Simulation summary

With r2SCAN+rVV10, we obtain for Sn substituting for Rh in Sr3InRhO6 (R-3c) (1 in 4) a substitution energy of 0.22 eV.
With HSE06, we obtain for the point defect I$_{Br}$ in RbKPdBr$_{4}$ (Pmmm) (1 in every 16 substituted) a lattice parameter a of 4.512 Å, a b-axis length of 7.540 Å, a length of lattice vector c of 7.761 Å, an average distance from the dopant site to its nearest neighbor of 2.600 Å and a relative change in volume per atom of 1.518 %.